First-principles data

Task: estimate the ωB97M-V//r²SCAN+rVV10 result for amorphous SiO2 with 4.1 F per nm², with adsorbed O2 (molecular adsorbate, areal density 0.69 nm⁻²) (remark: not checked against measurements; one small patch, and a learned potential made the glass; the surface is metastable, as it has a lower form).
Answer: binding energy to the surface (negative if bound) -0.20 eV

Task: estimate the r²SCAN+rVV10 result for AlMe2Cl adsorbed on bare monoclinic HfO2(001) (coverage 0.95 per nm², intact) (remark: not checked against measurements; counts from the monomer, though the vapour can be largely dimers; the surface is metastable, as it has a lower form; a bond of the surface opens).
Answer: binding energy to the surface (negative if bound) -3.39 eV

Task: estimate the r²SCAN+rVV10 result for acetylacetone (enol) adsorbed on Si(111), with one H on each top Si atom (molecular adsorbate, areal density 0.87 nm⁻²) (remark: not checked against measurements; at best metastable, as a reacted form is lower in r2SCAN+rVV10).
Answer: binding energy to the surface (negative if bound) -0.35 eV

Q: What does ωB97M-V//r²SCAN+rVV10 give for AlMe3 adsorbed on amorphous Al2O3 with 7.2 OH per nm² (molecular adsorbate, areal density 0.90 nm⁻²) (remark: not checked against measurements; one small patch, and a learned potential made the glass; counts from the monomer, though the vapour can be largely dimers; the surface is metastable, as it has a lower form; at best metastable, as a reacted form is lower in r2SCAN+rVV10; a bond of the surface opens)?
A: The binding energy to the surface (negative if bound) is -1.89 eV.